Computed values

Q: What does GGA-PBEsol give for HfTaSi2C4(11-20) surface [P3m1, No. 156] (4.9 Å thin film)?
A: The surface formation energy is 2.0 J/m2.

Q: What does DFT-LDA give for an atomically thin sheet of CrSiTe3 [R-3, No. 148] (1-layer-thick film) (remark: doubtful: the k-points may have missed a band edge, or a crossing of bands)?
A: The conduction band minimum below the vacuum level is 4.6 eV.

Q: What does r²SCAN give for MoP [I41md, No. 109]?
A: The DOS within ~0.2 eV of EF is 0.566 states/eV per atom and the average vF is 4.204 10⁵ m/s.

Q: What does MACE-MPA-0 (machine-learned potential) give for Mn3Ga(10-10) surface [P63/mmc, No. 194] (8.8 Å thin film) (remark: not the ground state)?
A: The surface formation energy is 1.8 J/m2.